DFT results

Compound	Symmetry	Functional	Computed direct band gap [eV]
Hf2O(AsO4)2	C2/m	r2SCAN	5.12